Task: estimate the r2SCAN+rVV10 result for the band of the symmetric Si-C stretch of CH3 bonded to Si (one mode per cell) at the reacting site after the step Si-H* + SiMe3(NMe2) → Si-SiMe3* + HNMe2 on H-terminated Si(100)-(2×1) (one H per dimer atom) (A_cell = 1.2 nm²) (remark: the product may have lower forms).
Answer: mean bond distance of the stretching bonds 1.874 Å, longitudinal Cartesian force constant between the bonded atoms 14.1 eV/Å² and fraction of the band's vibrational character from the assigned motion 80 %

Task: estimate the r2SCAN+rVV10 result for the band of the antisymmetric C-H stretch of CH2 bonded to C and Si (mixed with the antisymmetric C-H stretch of CH2 bonded to two C; one mode per cell) at the reacting site after the step O-H* + Si(nPr)Cl3 → O-Si(nPr)Cl2* + HCl on α-cristobalite SiO2(101) with 4.9 single silanols per nm² (1.6 nm² cell) (remark: the product may have lower forms).
Answer: mean bond distance of the stretching bonds 1.098 Å, longitudinal Cartesian force constant between the bonded atoms 28.9 eV/Å² and fraction of the band's vibrational character from the assigned motion 53 %

Task: estimate the r2SCAN+rVV10 result for the band of the O-H stretch of weakly hydrogen-bonded OH bonded to two Al (one mode per cell) at the reacting site before the step O-HfCl3* + H2O → O-HfCl2(OH)* + HCl (earlier: HfCl4 binds at O-H and loses Cl as HCl) on hydroxylated α-Al2O3(0001), with 15.3 bridging OH per nm² (1.4 nm² cell).
Answer: mean bond distance of the stretching bonds 0.963 Å, longitudinal Cartesian force constant between the bonded atoms 47.8 eV/Å² and dHB(H···Cl) 2.35 Å

Q: What does rev-vdW-DF2 give for the band of the symmetric Ge-H stretch of GeH2 bonded to two Ge (2 modes per cell) at the reacting site before the step H* + H* → H2(g) (with both atoms from the first of two neighbouring top atoms that aren't dimerised (GeH-H and GeH-H); each site atom also has an outer H) on H-covered Ge(001)-2×1 (2.6 nm² cell)?
A: The mean bond distance of the stretching bonds is 1.554 Å.

Q: What does rev-vdW-DF2 give for the band of the Si-Si stretch of Si bonded to three C and Si (mixed with the motion of the slab's own bonds; one mode per cell) at the reacting site after the step Si-H* + SiMe3(NMe2) → Si-SiMe3* + HNMe2 on H:Si0.5Ge0.5(100)-2×1 with both atoms of every dimer singly H-terminated (A_cell = 1.2 nm²) (remark: one random arrangement of the alloy; the product may have lower forms)?
A: The mean bond distance of the stretching bonds is 2.374 Å.

Task: estimate the PBEsol result for the band of the N-H stretch of hydrogen-bonded NH bonded to two Si (2 modes per cell) on amorphous Si3N4 with 4.3 NH2 and 4.3 NH per nm² (1.2 nm² cell) (remark: one small patch, and a learned potential made the glass).
Answer: mean bond distance of the stretching bonds 1.032 Å